Simulation summary

[CHGNet 0.3.0 (machine-learned potential)] RuV3O8 [Cmmm] (remark: doubtful: it relaxed to a cell whose proportions differ from the given one's by over 8%): volume = 10 Å³ per atom
[DFT-PBEsol] Zr2P2ClBr, 2D sheet (remark: doubtful): electron affinity = 4.0 eV
[DFT-PBEsol] InGaAl2AsSb3 [Pm], -1% uniaxial strain along [010]: volume = 28 Å³ per atom
[HSE06@PBE] Al2GaPAs2 [P3m1, trigonal], +1.5% biaxial strain in the (0001) plane: calculated band gap = 1.6 eV
[LAK] AlNaGe [P4/nmm, tetragonal] (remark: doubtful: it includes the strain energy of another functional's geometry): energy of formation = -0.2 eV per atom
[PET-OMat-S (machine-learned potential)] NiPdRhFe [Pmmm, orthorhombic]: volume = 13 Å³ per atom
[DFT-PBEsol] CaCu5 [P6/mmm], +1% biaxial strain in the (11-20) plane: density of states within about 0.2 eV of the Fermi level = 0.427 states/eV per atom, energy relative to the unstrained cell = 0.993 meV/atom
[WC] ordered Mg0.75Zn0.25O [Pm-3m, cubic], +1.5% shear strain between [001] and [110]: calculated smallest direct gap = 3.318 eV